Compound & Space group & Case & Method & Remark & Result & measured \\
\hline
CdTe & P63/mmc & at 1 GPa & DFT (PBEsol) & - & density of states within about 0.2 eV of the Fermi level 0.216 states/eV per atom; mean Fermi velocity 4.977 10⁵ m/s & - \\
cubic AlLaO$_3$ & Pm-3m, No. 221 & - & vdW-DF & - & calculated band gap 3.62 eV & AlLaO3 (perovskite, R-3c): band gap 5.6 eV \\
tritungsten carbide (W$_3$C) & Pnma, No. 62 & -2.4% (010) biaxial strain & DFT (PBEsol) & - & density of states within about 0.4 eV of the Fermi level 0.463 states/eV per atom; energy relative to the unstrained cell 28.97 meV/atom; mean in-plane stress, positive in tension -14.55 GPa & - \\
Zr$_2$NbAl$_9$ & C2/m, No. 12 & - & DFT (PBE) & - & volume 17.1 Å³/atom & - \\
Ba$_3$Ti$_2$SnO$_9$ & Cm, No. 8 & - & mBJ & doubtful & mean electron effective mass 1.98 m_e & - \\
NbSSe & R3m, No. 160 & - & PBE+D3(BJ) & - & volume 19.7 Å³/atom & - \\
ordered In$_{0.375}$Ga$_{0.625}$Te$_{0.125}$Se$_{0.875}$ & Cm, No. 8 & +0.8% (100) biaxial strain & PBE+D3 & - & calculated smallest direct gap 0.288 eV & - \\
Ni$_3$As & P6$_3$/mmc, No. 194 & - & DFT (PBEsol) & - & formation energy -0.19 eV/atom & - \\